First-principles data

r²SCAN+rVV10 run on Ta substituting for Ti at the 180° domain wall on (100) in tetragonal PbTiO₃, with a and b clamped to SrTiO3, charge +1, defect at (0.5, 0.5, 0.5) of the non-polar parent's cell, one defect per 65 Å² of wall finished: shortest bond of Ta (at its best place at the wall) = 1.89 Å, Bader charge of Ta (at its best place at the wall) = 2.99 e, shortest bond of Ta (in its preferred domain) = 1.85 Å, Bader charge of Ta (in its preferred domain) = 2.98 e
r²SCAN+rVV10 run on Ta_Al substitutional defect at the 180° DW on (101̄0) in wz-AlN, the zigzag inversion boundary IDB*, charge +2, one defect per 93 Å² of wall finished: shortest bond of Ta (at its best place at the wall) = 1.92 Å, Bader charge of Ta (at its best place at the wall) = 2.55 e, shortest bond of Ta (in its preferred domain) = 1.93 Å, Bader charge of Ta (in its preferred domain) = 2.54 e